r²SCAN run on orthorhombic lead zirconium oxide, lithium atom occupying a lead lattice site (Li_Pb), Wyckoff site 4g, coordinated by 4 O atoms, average bond length 2.50 Å finished: net atomic charge of Li from Bader analysis, defect charge state +1 = 0.91 e, net atomic charge of Li from Bader analysis, defect charge state -1 = 0.91 e
r2SCAN+rVV10 run on ZnMgSe2 [P-4m2, tetragonal], lithium at an interstitial site (Li_i), alloy with ordered site occupancies finished: net atomic charge of Li from Bader analysis, defect charge state +1 = 0.87 e